HfSi2PoO8 (space group I-4); r2SCAN; calculated density: 7.61 g/cc; signed distance to the hull of all other phases (positive above): 78 meV/atom; atomisation energy per atom: 6.06 eV/atom